Crystal; Space group; Functional; ΔH_f [eV atom⁻¹]
Mn2RbCs3Br9; P-3m1, trigonal; r2SCAN+U+rVV10; -1.59